DFT results

MgGeP2 (I-42d), (110) surface, 8.2 Å film / PBEsol / ionization energy: 5.4 eV
NaCrSe2 (R-3m), (11-20) surface, 3.8 Å film / PBE / largest spin moment on one atom: 2.812 μB
MgB₂Si₂ (P2₁/c, #14) / rSCAN / density of states within about 0.4 eV of the Fermi level: 0.225 states/eV per atom
bcc Mo(001) surface, d_slab = 6.3 Å / PBEsol / work function: 3.9 eV; vs experiment: work function 4.53 eV (bcc, single crystal, (001) face)
ordered Ta₀.₅Nb₀.₅ (Pm3̄m, #221) / PET-MAD-S 1.6 (machine-learned potential) / bulk modulus: 121 GPa
Al8P7As (Cm) / PBEsol / lattice constant a: 13.34 Å / lattice constant b: 3.872 Å / lattice constant c: 13.41 Å / β of the conventional cell: 99.64 °
ZrSSe (P3̄m1, #164), two-dimensional crystal, 2-layer-thick film / r2SCAN / theoretical smallest direct gap: 1.544 eV
GeSb₂Te₄ (R3m, #160) / HSE06 (remark: doubtful: the step to a band edge, which was taken from another method's bands, may not hold here) / theoretical band gap: 0.3 eV
TaNbO5 (P21/m) / PBEsol / shortest distance between two atoms: 1.797 Å
Li2O (Fm-3m), (111) surface, 7.9 Å film / r2SCAN / electron affinity: 0.7 eV
LaCuOTe (P4/nmm), (100) surface, 8.3 Å film / PBEsol / ionization energy: 3.2 eV
rubidium thallium telluride (RbTlTe) (Pnma, #62), (010) surface, d_slab = 7.7 Å / PBEsol / electron affinity: 2.8 eV
CrVO4 (I41md), (110) surface, 6.8 Å film / PBE / net moment: 0.5 μB/atom
2H-SiC(101̄0) surface (P6₃mc, #186), H-terminated 16.1 Å slab / LDA / ionization energy: 4.9 eV
TiBiFe2O6 (R3) / PBEsol (remark: not the ground state) / energy of formation: -1.7 eV/atom
CdZnS2 (R3m), (11-20) surface, 6.0 Å film / HSE03 / ionization energy: 6.5 eV